First-principles data

Task: estimate the HSE06 on r2SCAN geometries result for an O atom (neighbours Ga at 1.86 Å (which has 4 O), Ga at 1.88 Å (3 O), In at 2.27 Å (6 O); 3.26 Å from the defect) at an O vacancy (charge +1; the missing O was bonded to 2 Ga and 1 Zn; nearest metals Ga at 1.8 Å, Zn at 2.1 Å, Ga at 2.2 Å, Zn at 2.8 Å and Ga at 3.2 Å) in In-Ga-Zn oxide (amorphous, 2:3:1 metal atomic ratio) (remark: a learned potential made the glass; it may ionize in a larger cell; this form is never the stable one in HSE06).
Answer: s contribution to the local spin moment in the PAW sphere 0.008 electrons and p-orbital spin population in the atom's PAW sphere 0.047 electrons

Q: What does r2SCAN+rVV10 give for an unsupported monoclinic θ-Al2O3(001) film (C2/m, 6 cation layers) (indexed on a 11.8 × 2.9 × 5.6 Å cell, 2×1 cell, with 1 × (O added as a peroxide) on each face per 34 Å² cell) (remark: not checked against measurements; the k-mesh can miss a band edge)?
A: The ionisation energy (mean of both faces) is 6.88 eV, the electron affinity referenced to the mean vacuum level of the two surfaces is 3.20 eV and the computed electronic band gap (counting any surface states) is 3.68 eV.